First-principles data

At the HSEsol level, Mn2Ta2CSi2 (No. 139) shows a density of states within about 0.2 eV of the Fermi level of 0.209 states/eV per atom, a spin polarisation near the Fermi level of -38.93 % and a largest spin moment on one atom of 1.611 μB.
At the PBEsol level, CaCrIrGe2 (I-4m2) shows a density of states within about 0.2 eV of the Fermi level of 0.477 states/eV per atom, a spin polarisation near the Fermi level of 17.17 %, a largest spin moment on one atom of 2.446 μB and an orbital moment of the most magnetic element of 0.079 μB.
According to r2SCAN, SnHg4S2Te3 (I4mm) has a density of states within about 0.2 eV of the Fermi level of 0.347 states/eV per atom.
At the rev-vdW-DF2 level, PtReS4 (No. 12) shows a density of states within about 0.2 eV of the Fermi level of 0.523 states/eV per atom, a shear modulus (Hill average) of 35.86 GPa, a Young's modulus (Hill average) of 89.16 GPa and a Poisson's ratio (Hill average) of 0.243.
According to r2SCAN, AuAgZn2 (Fm-3m) has a density of states within about 0.2 eV of the Fermi level of 0.228 states/eV per atom, a mean Fermi velocity of 14.88 10⁵ m/s, a shear modulus (Hill average) of 26.04 GPa, a Young's modulus (Hill average) of 72.92 GPa, an elastic constant C11 of 130.5 GPa and an elastic constant C12 of 117.6 GPa.
According to MS1, MgNi2Ga (No. 225) (in the MgPd2Ga lattice) has a density of states within about 0.2 eV of the Fermi level of 0.348 states/eV per atom, a mean Fermi velocity of 6.190 10⁵ m/s, a spin polarisation near the Fermi level of -11.70 % and a largest spin moment on one atom of 0.644 μB.
At the PBEsol level, La4Co2Cu (R-3m) shows a density of states within about 0.2 eV of the Fermi level of 0.810 states/eV per atom.
According to LDA, B4N2PAs (No. 156) has a density of states within about 0.2 eV of the Fermi level of 0.067 states/eV per atom.
At the PBEsol level, ordered In2Ga0.5Al0.5Pd (No. 187) shows a density of states within about 0.2 eV of the Fermi level of 0.381 states/eV per atom.
At the BEEF-vdW level, ScPt6Bi (P4/mmm) shows a density of states within about 0.2 eV of the Fermi level of 0.475 states/eV per atom.
According to rMGGAC, NiAs-type niobium monosulfide (ε_[11-20] = -2.25%, uniaxial) has a density of states within about 0.2 eV of the Fermi level of 0.644 states/eV per atom and a mean Fermi velocity of 5.636 10⁵ m/s.
According to r2SCAN, Ag2SnSbSe4 (No. 10) (in the Ag2SnSbTe4 lattice) has a density of states within about 0.2 eV of the Fermi level of 0.282 states/eV per atom.
According to LDA, Fe3Co4Sn2 (No. 164) has a density of states within about 0.2 eV of the Fermi level of 1.220 states/eV per atom, a spin polarisation near the Fermi level of -64.14 % and a largest spin moment on one atom of 2.722 μB.
At the PBEsol level, Ti3Sn (Pm-3m) (+2.25% shear strain between [110] and [001]) shows a density of states within about 0.2 eV of the Fermi level of 1.463 states/eV per atom, an energy relative to the unstrained cell of 2.565 meV/atom and a shear stress of 2.082 GPa.
At the SCAN level, NbInF3 (No. 221) shows a density of states within about 0.2 eV of the Fermi level of 1.342 states/eV per atom.
According to rev-vdW-DF2, RuIr (P-3m1) (-3% biaxial strain in the (0001) plane) (remark: doubtful: the average over energy may be far from the value at the Fermi level itself, and can even change the other way) has a density of states within about 0.2 eV of the Fermi level of 0.902 states/eV per atom.
According to PBEsol, CrRhNi6 (Fmmm) has a density of states within about 0.2 eV of the Fermi level of 1.421 states/eV per atom and a largest spin moment on one atom of 1.091 μB.
At the HSE12 level, A15 V3Ge (Pm-3n) (+2.25% shear strain between [001] and [110]) shows a density of states within about 0.2 eV of the Fermi level of 0.688 states/eV per atom, an energy relative to the unstrained cell of 0.478 meV/atom and a shear stress of 0.986 GPa.
At the PBEsol level, BaIrGeO6 (P312) shows a density of states within about 0.2 eV of the Fermi level of 0.620 states/eV per atom, a spin polarisation near the Fermi level of 32.96 % and a largest spin moment on one atom of 0.961 μB.
According to TPSS, TiMoCN (No. 160) (under 3 GPa) has a density of states within about 0.2 eV of the Fermi level of 0.386 states/eV per atom and a mean Fermi velocity of 5.328 10⁵ m/s.
According to HISS, A15 Cr3Rh (No. 223) (-0.5% biaxial strain parallel to (001)) has a density of states within about 0.2 eV of the Fermi level of 0.720 states/eV per atom, an energy relative to the unstrained cell of 1.169 meV/atom and a mean in-plane stress, positive in tension of -3.141 GPa.
According to LAK, Pd3TeSe5 (No. 146) has a density of states within about 0.2 eV of the Fermi level of 0.367 states/eV per atom.
At the r2SCAN level, Ba5Mg (No. 189) shows a density of states within about 0.2 eV of the Fermi level of 1.307 states/eV per atom, a shear modulus (Hill average) of 2.52 GPa, a Young's modulus (Hill average) of 6.89 GPa, an energy relative to the C2/m structure of 51.89 meV/atom and a Poisson's ratio (Hill average) of 0.364.
At the HSE06 level, a sheet of Ge2S3Te (+1.6% biaxial strain in its plane) shows a density of states within about 0.2 eV of the Fermi level of 0.157 states/eV per atom.
At the WC level, Zr3Co2PdAl3 (P-62m) shows a density of states within about 0.2 eV of the Fermi level of 0.558 states/eV per atom.
At the PBEsol level, Ta3Hf4 (No. 139) shows a density of states within about 0.2 eV of the Fermi level of 1.669 states/eV per atom, a shear modulus (Hill average) of 36.42 GPa, a Young's modulus (Hill average) of 100.2 GPa, an elastic constant C11 of 166.6 GPa, an elastic constant C12 of 130.8 GPa and an elastic constant C13 of 115.5 GPa.
At the PBEsol+SOC level, HfPd4Ga3 (No. 166) shows a density of states within about 0.2 eV of the Fermi level of 0.509 states/eV per atom.
According to GAM, TiZrTaSe6 (No. 156) (+3% biaxial strain parallel to (0001)) has a density of states within about 0.2 eV of the Fermi level of 0.465 states/eV per atom.
According to PBEsol, Ti4CoCu3 (No. 107) (-1.6% biaxial strain parallel to (001)) has a density of states within about 0.2 eV of the Fermi level of 0.782 states/eV per atom, an energy relative to the unstrained cell of 3.192 meV/atom and a mean in-plane stress, positive in tension of -2.351 GPa.
At the LDA level, NbPt2 (No. 71) shows a density of states within about 0.2 eV of the Fermi level of 0.551 states/eV per atom and a mean Fermi velocity of 6.123 10⁵ m/s.
According to r2SCAN, cubic CaVO3 has a density of states within about 0.2 eV of the Fermi level of 0.299 states/eV per atom, a spin polarisation near the Fermi level of 77.95 % and a largest spin moment on one atom of 0.841 μB.
At the PBEsol level, Ge2Si5C (P3m1) (at 3 GPa) shows a density of states within about 0.2 eV of the Fermi level of 0.133 states/eV per atom.